Calculated properties

According to r2SCAN, Cd2V2O7 (cadmium pyrovanadate) in No. 12 has a ΔE_f of -2.17 eV/atom. According to r2SCAN+rVV10, a (0 1 0) slab of Ag2HgGeSeS3 in No. 1 has a surface energy γ of 0.45 J/m^2. According to r2SCAN+rVV10, a neutral vacant tin site in Tl2HgSnTe4 in No. 121 (under tin-rich conditions) has a ΔE_f of 2.12 eV. According to r2SCAN, a (2 2 1) slab of YZr3N in No. 221 has a vacuum work function of 3.34 eV.